Simulation summary

| Formula | Symmetry | System | Functional | Remark | Result |
|---|---|---|---|---|---|
| oxygen vacancy in amorphous mixed Ga–Zn oxide, metal ratio Ga:Zn = 2:1 | - | independent structural model 2 with 168 atoms | HISS + transition-state theory with r2SCAN prefactors | a learned potential made the glass; not checked against measurements | log₁₀ D_eff (cm² s⁻¹) at 100 °C, accounting for trapping in charge state 0, with the Fermi level at the conduction-band minimum -39.8 |
| 2H-tungsten disulfide | - | N replacing S complexed with a S vacancy (NS–VS), 2H polytype, at the measured lattice, charge -1, C1 symmetry, local vibrational mode: the 4th highest of 4, mostly of atoms other than the defect's N, in a phonon gap | r²SCAN | its lab check passed, but had no case like this | harmonic wavenumber ν̃ 201 cm-1 |
| zinc-blende cadmium telluride | F-43m, #216 | Cd vacancy complexed with interstitial H (V_Cd–H_i), charge -1, C3v symmetry, local vibrational mode: the highest of 2, mainly a stretch of Te-H | r²SCAN | - | v = 0 → 1 transition wavenumber in this mode's one-dimensional anharmonic potential 1965 cm-1; first-overtone band position including anharmonicity 3834 cm-1; anharmonically corrected fundamental band position after H-to-D exchange 1415 cm-1; ν(H)/ν(D) (anharmonic) 1.389; (ν_anh − ν_harm)/ν_harm -4.5 % |
| gaseous Fe(NO)2 | - | name: dinitrosyliron | binary-encounter-Bethe (BEB) theory on G0W0 levels//ωB97X-D3(BJ) | not checked against measurements; spin-contaminated | Maxwellian electron-impact ionization rate coefficient at T_e = 2 eV 3.4e-16 m³/s; Maxwellian electron-impact ionization rate coefficient at T_e = 3 eV 2.3e-15 m³/s; Maxwellian electron-impact ionization rate coefficient at T_e = 5 eV 1.3e-14 m³/s; Maxwellian electron-impact ionization rate coefficient at T_e = 10 eV 6.5e-14 m³/s |
| Ni(111) (clean surface) | - | ordered monolayer of the thiol C6H6S (R-SH → RS* + ½ H2, R = phenyl), surface density 3.21 molecules per nm², 1 in each cell | r2SCAN+rVV10 on rev-vdW-DF2 geometries | not checked against measurements | work function of the bare surface 5.01 eV |
| monoclinic ZrO2 | P21/c | Al on Zr's site next to La on Zr's site, charge -2, atom: Zr with 7 O at 2.07 to 2.33 Å, 3.3 Å from the defect | r2SCAN ΔSCF | such values missed their lab check, which had only other elements | change in zirconium 3d binding energy from its perfect-crystal value -0.68 eV; initial-state contribution to the Zr 3d core-level shift relative to the perfect crystal -0.68 eV; final-state relaxation contribution to the Zr 3d BE shift from the perfect-lattice value 0.00 eV |
| adsorbate-free Ta (110) facet | - | surface Ta atom (bonded to 10 Ta, and to O of the adsorbate; 0.1 Å above the adsorbate-free surface's top heavy atom; one of 4 alike) beside reacted O2 (split into 2 × O (on Ta)), surface concentration Γ = 0.81 nm⁻² | r2SCAN on r2SCAN+rVV10 geometries | other products may be lower | ground-state q_Bader(Ta) 0.31 e; Ta Bader charge (core-hole state, incl. hole charge) -0.35 e; difference between the highest and lowest initial-state Ta 4f7/2 shifts of like atoms 0.12 eV |
| molybdenum disilicide (MoSi2) | I4/mmm, #139 | S bound to the Mo vacancy | RPBE on rescaled r2SCAN geometries | not checked against measurements | log10 of the vacancy-to-host-atom ratio at which half of the sulfur is trapped at 100 °C -62.1; log10 of the vacancy-to-host-atom ratio at which half of the sulfur is trapped at 400 °C -34.6; log10 of the vacancy-to-host-atom ratio at which half of the sulfur is trapped at 800 °C -21.9 |